First-principles data

We ran HSE06 on r²SCAN+rVV10 geometries on an isolated slab with 3 metal-atom layers built from bulk antipolar Pbca ZrO2 in the (011) orientation (Miller indices referred to a 10.1 × 5.3 × 5.1 Å cell, clean surface) (remark: not checked against measurements; the film left that phase as it relaxed, and what it became depends on the search; the k-mesh can miss a band edge) and found that its IP (average of both sides) is 7.90 eV, its χ (mean of both faces) is 2.50 eV and its computed band-gap energy (counting any surface states) is 5.41 eV.
We ran r²SCAN+rVV10 on a free-standing (010) slab of monoclinic (P21/c) HfO2 with 8 cation layers (clean surface) (remark: the same calculation in HSE06 missed its lab check; the k-mesh can miss a band edge) and found that its ionization energy from the bulk VBM averaged over both surfaces is 8.26 eV.
When a free-standing (001) slab of monoclinic (P21/c) Hf0.5Zr0.5O2 with 6 cation layers (Hf and Zr on alternate atomic planes, top and bottom surfaces each with 1 × (2 Cl in place of one O) per 27 Å² cell) is calculated with one-shot HSE06 on r²SCAN+rVV10 orbitals and geometries (remark: not checked against measurements; the k-mesh can miss a band edge), the ionisation potential referenced to the higher of the two faces' vacuum levels is 9.06 eV, the ionization potential (IP) at the face with the lower vacuum level is 8.65 eV, the χ (face with higher E_vac) is 4.07 eV, the electron affinity relative to the lower of the film's two vacuum levels is 3.66 eV and the computed band-gap energy (counting any surface states) is 4.99 eV.